Simulation summary

r2SCAN predicts that CsV2SbO8 (space group P21/c) has a bulk modulus B0 of 26 GPa. r²SCAN+rVV10 predicts that Sn3Te4 (space group R-3m) has a bulk modulus B0 of 32 GPa. r2SCAN gives La3Ni4Ga4 (space group I-43m) a bulk modulus B0 of 96 GPa. r2SCAN gives AgPdF6 (space group Cc) a bulk modulus B0 of 44 GPa. r²SCAN+rVV10 predicts that CuMg2GeSe4 (space group I-42m) has a bulk modulus B0 of 54 GPa. r²SCAN+rVV10 gives C8H12MgN2O8 (space group P21/c) a bulk modulus B0 of 34 GPa. r2SCAN gives Nb2CoSi2 (space group C2/m) a bulk modulus B0 of 210 GPa. r2SCAN gives TaIrPd2 (space group Amm2) a bulk modulus B0 of 265 GPa. r²SCAN+U gives NbVO4 (space group I41md) a bulk modulus B0 of 221 GPa. r2SCAN predicts that Mg3AuAl3Si2 (space group P-62m) has a bulk modulus B0 of 89 GPa. r²SCAN+rVV10 gives In4Ga2Bi3 (space group P-1) a bulk modulus B0 of 37 GPa. r2SCAN gives Y2Pt2Bi (space group P4/mbm) a bulk modulus B0 of 101 GPa.